RPBE//rev-vdW-DF2 gives the surface reaction CH$_{3}$C(O)CHC(CH$_{2}$)O(ads) + O(ads) → CH$_{2}$C(O)CHC(CH$_{2}$)O(ads) + OH(ads) on Ru(10$\bar{1}$5) an activation barrier from the separately adsorbed reactants of 1.66 eV.
rev-vdW-DF2 predicts that the surface reaction IrF$_{6}$(ads) + B(ads) → IrF$_{5}$(ads) + BF(ads) on Ir(211) (remark: this method missed its lab check) has an activation barrier from the separately adsorbed reactants of 0.85 eV.
rev-vdW-DF2 gives the reaction CH2CHCH2* + O* → CH2CCH2* + OH* on Mo(111) (remark: this method missed its lab check) an activation barrier from the separately adsorbed reactants of 1.22 eV.
RPBE//rev-vdW-DF2 predicts that the surface reaction H$_{2}$O(ads) + F(ads) → HF(ads) + OH(ads) on Rh(211) (remark: the saddle is mainly another motion than the bond's breaking) has an activation barrier from the separately adsorbed reactants of 0.24 eV.
rev-vdW-DF2 gives the surface reaction Al(N(CH$_{3}$)$_{2}$)3(ads) + TiBr$_{4}$(ads) → Al(N(CH$_{3}$)$_{2}$)3Br(ads) + TiBr$_{3}$(ads) on Al-terminated γ-TiAl(110) (remark: this method missed its lab check; the program warned about an electronic state) an activation barrier from the separately adsorbed reactants of 0.95 eV.
rev-vdW-DF2 gives Al(CH3)3* + RuF5* -> Al(CH3)3F* + RuF4* on Al-terminated RuAl (100) (remark: this method missed its lab check; a lower minimum lies just before the saddle; DFT didn't follow the whole path) an activation barrier from the separately adsorbed reactants of 0.31 eV.